Computed values

Calculations on orthorhombic KCo2O4 (Pmmn, no. 59) with r²SCAN+U yield a volume of 12.3 Å³ per atom.